Calculated properties

Task: estimate the PBEsol result for the neutral point defect Ge_i in Sn7Ge4Si in P3m1 (36-atom cell, chemical potentials of the pure elements).
Answer: formation enthalpy 1.33 eV